First-principles data

Calculations on tetragonal In2 N4 Sc1 Y1 (P4mm) ((001) in-plane biaxial strain of +2%) with HSE06 yield a lattice strain perpendicular to the (001) planes of -1.568 %.

Calculations on monoclinic Al1 Ca2 Ge1 P1 (P21/m) with r2SCAN yield a lowest Γ-point phonon frequency excluding acoustic modes (imaginary reported as negative) of 66.36 cm^-1, an average lattice thermal conductivity at 300 K of 2.298 W/mK and a κl,avg (300 K, no isotope scattering) of 2.321 W/mK.

Calculations on orthorhombic N1 V2 Zr1 (Cmmm) with HISS yield a theoretical band-gap energy of 0.00 eV.

Calculations on orthorhombic Eu2 Ge6 Pd1 Pt1 (Amm2) with PBEsol yield an enthalpy of formation of -0.70 eV per atom.

Calculations on monoclinic Ca4 Se5 Sr2 Te1 (C2) with evGW0@r2SCAN yield a theoretical lowest direct bandgap of 4.341 eV.

With SCAN+rVV10, we obtain for YTi2AlC (P4/mmm) (remark: doubtful: the cell and its end members may not have kept one structure) an E_mix (ref. Y3AlC and Ti3AlC, both Pm-3m) of 157.7 meV/atom.

Calculations on trigonal manganese ditelluride (P-3m1) with LDA yield a net magnetic moment μ of 0.73 μB per atom.

With PET-OMAD-S (machine-learned potential), we obtain for trigonal Mg1 S3 Zn2 (P3m1) (pressure: 2 GPa) an average lattice thermal conductivity at 300 K of 17.53 W/mK, a κ_lat ⊥ c at 300 K of 19.35 W/mK, a lattice contribution to the c-axis thermal conductivity at 300 K of 13.88 W/mK and a κl,avg (300 K, no isotope scattering) of 18.38 W/mK.

Calculations on Rb2LiIrI4Br2 (C2/m) with r2SCAN yield a volume of 35.7 Å³/atom.

Calculations on trigonal S5 Se1 Sn2 Zr1 (P3m1) ((0001) in-plane biaxial strain of -1.6%) with r2SCAN+D3(BJ) (remark: without LO-TO splitting) yield a highest Γ-point phonon frequency of 366 cm^-1.

Calculations on tetragonal Al6 As5 Sb1 (P-4m2) (pressure: 1 GPa) with r2SCAN (remark: without LO-TO splitting) yield a highest Γ-point phonon frequency of 391 cm^-1.

Calculations on orthorhombic Al1 In3 P3 Sb1 (Pmm2) ((100) in-plane biaxial strain of +1%) with HSE06 yield a maximum first-shell bond length around indium of 2.793 Å and a lattice strain perpendicular to the (100) planes of -0.625 %.

With r2SCAN, we obtain for tetragonal Hf1 Pd1 Ti1 Zr1 (P4mm) a density of electronic states g(E) within roughly 0.2 eV on either side of the Fermi level of 0.902 states/eV per atom, an average Fermi velocity of 3.056 10⁵ m/s, an intraband plasma frequency ωp (isotropic average) of 3.769 eV, a basal-plane Drude plasma energy ħω_p of 3.957 eV, a ⟨ρλ⟩ (orientational average) of 12.92 10⁻¹⁶ Ω m² and a ρ0λ within the basal plane of 12.14 10⁻¹⁶ Ω m².

Calculations on Ti4Al3 (P6/mmm) with EAM (force field) (remark: doubtful: it relaxed to a cell whose proportions differ from the given one's by over 8%) yield a lowest Γ-point phonon frequency excluding acoustic modes (imaginary reported as negative) of 117.4 cm^-1.

In the lab, unstrained V2O5 (Pmmn) shows a band gap of 2.3 eV. With PBEsol+DMFT, we obtain for alpha-V2O5 (Pmmn) (+1.5% biaxial strain in the (100) plane) a theoretical band-gap energy of 2.85 eV.

Calculations on cubic calcium indate (Fd-3m) with PBEsol yield a lowest Γ-point phonon frequency excluding acoustic modes (imaginary reported as negative) of 90.26 cm^-1, an average high-frequency dielectric constant of 4.074, an average lattice thermal conductivity at 300 K of 13.85 W/mK, a κl,avg (300 K, no isotope scattering) of 13.88 W/mK, a n_avg (long-wavelength limit, mean over directions) of 2.018 and a birefringence n∥ − n⊥ relative to the optic axis of 0.000.